Q: What does B2GP-PLYP-D3(BJ)//ωB97X-D3(BJ) give for the gas-phase dissociative ionization e⁻ + SiMe2(OH) → SiMe2 + OH⁺ + 2 e⁻ (remark: not checked against measurements)?
A: The thermodynamic threshold (T = 0 K) is 17.28 eV.

Q: What does DFT-r2SCAN give for nitrogen incorporated on the selenium sublattice complexed with the hydrogen interstitial in 2H-tungsten diselenide (2H polytype, at the measured lattice, charge 0, C3v symmetry)?
A: The bond length r(N–H) in the defect centre is 1.017 Å and the total magnetic moment (spin contribution) is 0 μB.

Task: estimate the r²SCAN+rVV10 with PBEsol's Born charges and ε∞ result for a rutile TiO2 supercell (16 formula units) with 1 N and 1 F substituting for O atoms (lowest arrangement found, stress-free, space group Fmm2, the ideal rutile cell's axes a ≤ b, single domain at 0 K and fixed strain) (remark: this method missed its lab check; functionals disagree over twofold along one direction; functionals disagree on how polar it is; the cell is polar, so this may be a frozen ferroelectric's response; undoped rutile TiO2 comes out much too soft).
Answer: average static permittivity ⟨εs⟩ 610, static εr (E ∥ a) 700, static permittivity εb 700 and static k value in the c direction 431

Q: What does r²SCAN+rVV10 give for the reaction O-H* + TiCl4 → O-TiCl3* + HCl at a full inhibitor layer of acetic acid (bound by AcOH + OH* → C2H3O2* + H2O; 3.4 per nm²) on amorphous SiO2 with 4.1 OH per nm² (1.45 nm² cell) (remark: one patch of a glass that a learned potential made; the slab has a lower form)?
A: The r‡(H–Cl) for the reacting atoms is 1.36 Å, the r‡(Ti–O) for the reacting atoms is 2.03 Å, the r‡(O–H) for the reacting atoms is 1.58 Å and the r‡(Ti–Cl) for the reacting atoms is 2.72 Å.

Q: What does harmonic transition-state theory on r²SCAN+rVV10//rev-vdW-DF2 give for SiHBr* → SiH* + Br* on the Si-terminated (10-11) surface of hexagonal MoSi2 (remark: the same calculation in rev-vdW-DF2 missed its lab check on barriers; the surface itself rearranges)?
A: The lg(k_rev/s⁻¹) at 300 °C, site-normalised, unit coverages is 3.8.

Task: estimate the RPBE//rev-vdW-DF2 result for the reaction Ni(EtCp)* + H* → Ni* + EtCpH* on Ni(111) (EtCpH: 1-ethylcyclopentadiene) (remark: this method puts whole depositions too far uphill).
Answer: reaction energy with each species adsorbed separately 1.48 eV

Q: What does DFT-HSE06 give for wurtzite ZnO with Na on 4.17% of the cation sites and Sc on 4.17% of the cation sites (stress-free, one quasi-random Zn44Na2Sc2O48 cell) (remark: not checked against measurements)?
A: The piezoelectrically stiffened longitudinal sound velocity along the c axis is 6.28 km/s.

Task: estimate the r²SCAN on r²SCAN+rVV10 geometries result for a surface Mo atom (bonded to 10 Mo, and to Cl of the adsorbate; level with the adsorbate-free surface's top heavy atom; one of 3 alike) beside the adsorbed product of the step SiH2Cl2 → SiH2Cl* + Cl* on clean (110) surface of molybdenum (coverage 0.89 per nm²) (remark: the product may have lower forms).
Answer: Bader atomic charge q(Mo) in the electronic ground state 0.11 e, Q_Bader of Mo (final state, incl. core-hole charge) -0.31 e and range of initial-state Mo 3d5/2 core-level shifts among like atoms (max − min) 0.09 eV

Task: estimate the RPBE result for InP (indium(III) phosphide) (space group F-43m, No. 216) (in tension along [221], other stresses relaxed).
Answer: true stress σ at a tensile strain of 15% 9.08 GPa, true stress σ at a tensile strain of 17.5% 9.34 GPa and true stress σ at a tensile strain of 20% 8.97 GPa

Q: What does r²SCAN+rVV10 give for a free-standing (-101) slab of monoclinic (P21/c) ZrO2 with 8 cation layers (with 3 × (O replaced by 2 F) on each face per 35 Å² cell) (remark: not checked against measurements)?
A: The layer-averaged cation Bader charge (cation layer 1 from the surface, mean of top and bottom) is 2.76 e, the layer-averaged cation Bader charge (cation layer 2 from the surface, mean of top and bottom) is 2.71 e, the layer-averaged cation Bader charge (cation layer 3 from the surface, mean of top and bottom) is 2.68 e and the layer-averaged cation Bader charge (cation layer 4 from the surface, mean of top and bottom) is 2.67 e.

Q: What does DFT-r2SCAN give for NiSi (nickel monosilicide) (space group Pnma, No. 62) (MnP-type structure, axes b < a < c, in compression along [001], other stresses relaxed)?
A: The separation r(Si–Si) of the neighboring atoms pulled apart most under compression to 9% strain is 2.744 Å and the separation r(Si–Si) of the neighboring atoms pulled apart most under compression to 10% strain is 2.758 Å.

Task: estimate the CCSD(T)//ωB97X-D3(BJ) result for the gas-phase dissociative electron attachment e⁻ + HfCpBr → HfCp⁻ + Br (remark: not checked against measurements; a ground state's spin is unsure; spin-contaminated).
Answer: thermodynamic threshold (T = 0 K) 4.26 eV

Q: What does DFT-r2SCAN give for a Zn atom (bonded to 4 O; 3.97 Å from the defect) at an O vacancy holding one H (charge +1; as H on metal; the missing O was bonded to 1 In, 1 Ga and 2 Zn; nearest metals Ga at 2.0 Å, Zn at 2.2 Å, Zn at 2.4 Å, In at 3.0 Å and Ga at 3.1 Å) in InGaZnO4 in the amorphous state (remark: not checked against measurements; a learned potential made the glass; without the cell's charged background, about 0.2 eV higher per unit of positive charge; with the core hole its sign may differ)?
A: The initial-state zinc 1s core-electron binding energy minus its mean value in the film without defects is -0.23 eV and the initial-state Zn 1s core-level binding energy shift relative to the same atom in the defect-free structure is 0.27 eV.

Task: estimate the CCSD(T)//ωB97X-D3(BJ) result for the reaction NbO(NH2)2(g) + e⁻ → NbO(NH2)⁻(g) + NH2(g) (remark: not checked against measurements; some of this molecule's thresholds have a large triples correction; a ground state's spin is unsure).
Answer: thermodynamic threshold (T = 0 K) 3.57 eV

Q: What does RPBE on rescaled rev-vdW-DF2 geometries give for Si-terminated C49-TiSi2(021) with one Ti atom 4.2 Å below the surface replaced by B (axes a < c < b, B relaxes off the site) (remark: the same calculation in rev-vdW-DF2 missed its lab check on pure metals; the real surface would probably be partly covered by its own adatoms; metastable, as a structure with a displaced host atom lies lower; reference state: a host atom moved far off its site)?
A: The ΔE_seg (this site minus the equivalent site at 4.5 Å depth) is 0.29 eV.

Task: estimate the r²SCAN-D4//ωB97X-D3(BJ) result for O⁻ production by DEA to gas-phase NbOBr2 with NbBr2 as the neutral fragment (remark: not checked against measurements).
Answer: thermodynamic threshold (T = 0 K) 5.98 eV

Task: estimate the ωB97M-V/SMD//B3LYP-D4 with no outer waters result for the aqueous equilibrium [Pb(H2O)6]²⁺ + F⁻ ⇌ [PbF(H2O)3]⁺ + 3 H2O (remark: this method missed its lab check; the method's mean absolute error on like measurements is 8.1 log units).
Answer: log stability constant (log₁₀ K) at 25 °C 17.5 and standard Gibbs free energy change for the reaction at 25 °C -99.9 kJ mol⁻¹

Q: What does PBEsol + Landauer transport give for the hcp Ru(0001) / 11 atomic planes of Ta-terminated WC-type TaN(0001) / hcp Ru(0001) junction (listed from the bottom up, matched at 16:13:16 surface cells, strained by up to 1.4%, each crystal's close-packed rows turned from the last one's by 14° then 14°) (remark: the same calculation in r2SCAN missed its lab check on sharp joins of pure metals; an idealized interface; tunneling, so only an order of magnitude)?
A: The specific resistance is 76.3 fΩ m², the R̄ is 99.2 % and the Landauer G/A is 0.01301 ×10¹⁵ S/m².

Task: estimate the rev-vdW-DF2 on r²SCAN+rVV10 geometries result for the reaction Si-CH3 + H2 → Si-H + CH4 of one molecule with one Si-CH3 bond in amorphous carbon-doped silicon oxide (SiCOH) with a methyl/Si molar ratio of unity (represented by Si22C22O33H66) (at one 1.84 Å bond picked as typical, with the attacked Si bonded to 3 O and 1 C, and the leaving C to 3 H and 1 Si at angles of 111°, 111° and 111° to the bond) (remark: barely checked against measurements; the glass is a bond-switching model; other bonds change too; probably about 0.2 eV too low, to judge by coupled cluster on molecules).
Answer: ETS (vs. free gas + empty glass) 2.96 eV and energy barrier relative to the most stable pre-reaction complex at the bond 3.08 eV

Q: What does DFT-PBEsol give for Y-substituted wurtzite AlN (8.33% cation-site substitution) ((0001) film at -2% biaxial strain, one quasi-random Al44Y4N48 cell) (remark: not checked against measurements)?
A: The piezoelectrically stiffened longitudinal sound velocity along the c axis is 10.13 km/s.

Q: What does DFT-PBEsol give for C15 ZrMo2 (remark: not checked against measurements)?
A: The e-ph coupling constant is 0.290, the transport e-ph coupling strength λtr is 0.296 and the logarithmically averaged phonon energy ħω_log is 18.7 meV.

Task: estimate the DFT-r2SCAN result for cobalt incorporated on the aluminum sublattice in AlN (aluminum nitride) (neutral, 4 unpaired electrons).
Answer: on-site IFC of Co (softest axis) 11.6 eV/Å², on-site force constant of Co along the intermediate principal axis 13.1 eV/Å² and maximum principal value of the onsite force-constant tensor Φii of the cobalt atom 19.9 eV/Å²

Q: What does ωB97M-V//ωB97X-D3(BJ) give for the gas-phase dissociative ionization e⁻ + SeCl(NMe2) → SeCl⁺ + NMe2 + 2 e⁻ (remark: not checked against measurements)?
A: The thermodynamic threshold (T = 0 K) is 11.62 eV.

Task: estimate the ωB97M-V without VV10//ωB97X-D3(BJ) result for gaseous TaEt (name: ethyltantalum) (remark: not checked against measurements).
Answer: mean electronic polarisability at zero frequency 15.9 Å³

Q: What does r²SCAN + transition-state theory with a kT/h prefactor give for near-interfacial V_O in an amorphous La2O3/SiO2 bilayer, both layers amorphous (0.5 Å into the amorphous La2O3 from interface 1, total charge +2, reaction: H in the O vacancy + H on a nearby anion → the vacancy + H2) (remark: one path at one site in one model; more than one step, with one saddle converged; not checked against measurements)?
A: The log10(kf/s⁻¹) with zero-point energy correction at 125 °C is -29.1 and the log10(kf/s⁻¹) with zero-point energy correction at 400 °C is -11.7.

Q: What does transition-state theory on r²SCAN+rVV10 give for the reaction BuPO3H2 → O2P(OH)Bu* + H* (by O-H scission; BuPO3H2 = butylphosphonic acid) on amorphous Al2O3 surface with an OH density of 7.2 nm⁻² (1.11 nm² cell, gas at 10 Pa) (remark: this method missed its lab check on sticking probabilities; one patch of a glass that a learned potential made; other bonds change too; the slab has a lower form; with estimated vibrations)?
A: The lg(A/s⁻¹) for the forward reaction of the adsorbed reactant, T = 250 °C is 15.2 and the base-10 logarithm of the unimolecular rate constant from the adsorbed state in s⁻¹ at 250 °C is 7.1.

Task: estimate the r²SCAN+rVV10 result for the reaction Ta-O + H2 → Ta-H + H-O of one molecule with one Ta-O bond in Ta2O5 in the amorphous state (at one 1.92 Å bond picked for a low transition state, with the attacked Ta bonded to 5 O, and the leaving O to 2 Ta at an angle of 132° to the bond, with the molecule beside it, before it reacts) (remark: a learned potential made the glass).
Answer: Bader atomic charge Q of the attacked tantalum centre 2.96 e, Bader charge on the leaving O atom -1.17 e, q_Bader(attacking H of the molecule) -0.06 e and partial charge (Bader) on the transferred H 0.09 e

Task: estimate the ωB97M-V//ωB97X-D3(BJ) result for gaseous InH2(NHMe2) (name: (dimethylamine)dihydridoindium) (remark: not checked against measurements).
Answer: AEA (anion consists of loosely bound fragments) 0.93 eV

Task: estimate the DFT-PBEsol result for the MnP-type NiSi(010) / about 10 Å of melt-quenched TiN / MnP-type NiSi(010) junction (the lowest in energy of 3 small samples, listed from the bottom up, close-packed rows parallel) (remark: the same calculation in r2SCAN missed its lab check; a learned potential made the glass).
Answer: rigid W_sep at the weakest rigid cut 3.32 J/m², relaxed work of separation at the weakest rigid cut 2.62 J/m², rigid work of separation (between the lower NiSi and the TiN) 3.71 J/m² and rigid work of separation (between the TiN and the upper NiSi) 3.32 J/m²

Task: estimate the optB88-vdW//rev-vdW-DF2 result for the elementary step CH2NH* → CH2N* + H* at the Co/Si-terminated (100) surface of CoSi (remark: the same calculation in rev-vdW-DF2 missed its lab check).
Answer: reaction barrier measured from the adsorbed reactant 1.44 eV and apparent activation barrier, referenced to the gas-phase reactant -0.47 eV

Q: What does DD-PBE0 on HSE06 geometries give for an oxygen vacancy defect complexed with a tin vacancy defect in rutile stannic oxide (space group P4_2/mnm, No. 136) (charge -1, spin 1/2, about C1 symmetry, nucleus: Sn with 6 O at 2.02 to 2.08 Å, 2.07 Å from the atom with the most spin) (remark: the isotropic part lacks core polarization)?
A: The isotropic ¹¹⁹Sn hyperfine coupling constant A_iso is 232 MHz and the ¹¹⁹Sn dipolar hyperfine coupling T (A∥ = a_iso + 2T) is 5.36 MHz.

Task: estimate the DFT-PBEsol result for Be-substituted wurtzite ZnO (8.33% cation-site substitution) (stress-free, one quasi-random Zn44Be4O48 cell, single domain) (remark: not checked against measurements).
Answer: e33 1.20 C/m2, e31 -0.63 C/m2, e15 -0.48 C/m2 and piezoelectric stress constant e31,f of a clamped thin film -1.21 C/m2